Computed values

* TlSbTeO6 in P312: SevenNet-0 (machine-learned potential) ΔEf -1.20 eV/atom
* Se2Te in C2: rev-vdW-DF2 (remark: doubtful) optical absorption threshold at 10 per micron 0.773 eV
* WO3 in Pm-3m, Cu substituting for W, 25% Cu: PBEsol+DMFT (remark: doubtful: the result may have an error that comes from the set-up or the analysis) largest paramagnetic-state d-shell local moment at long times 0.056 μB, largest instantaneous d-shell moment m_inst 0.835 μB
* Mo4SSe6Te in P3m1, arsenic substitutional on selenium (site 2 of 6), 1/24 substitution: r²SCAN+D3(BJ) unit-cell edge length a 3.314 Å, c 25.96 Å, avg. dopant–NN distance (3 neighbors) 2.497 Å, change in cell volume per atom -0.564 %
* Nb2WMoS8 in Pm, bismuth substitutional on niobium (site 1 of 2), 1/4 substitution: OFR2 mean density of states in a window of roughly ±0.4 eV centred on EF 0.381 states/eV per atom
* Na2CdSiSe2S2 in C2: DFT-PBEsol electron effective mass 0.23 m_0
* NbPdSi in Pnma, (010) slab, slab thickness = 5.6 Å: rMS-RPBEl (remark: doubtful: it includes the strain energy of another functional's geometry) specific surface energy 2.39 J/m²
* YAg in Pm-3m, neutral Y-on-Ag antisite, 32-atom cell: DFT-r2SCAN average outward relaxation of the first-neighbor shell around the defect 0.147 Å, maximum change in position of a host atom 0.180 Å